DFT (r2SCAN) run on Y3ScPd2 [Immm] finished: Pd quadrupolar coupling magnitude = 210 MHz, highest nuclear quadrupole resonance frequency of palladium = 56.9 MHz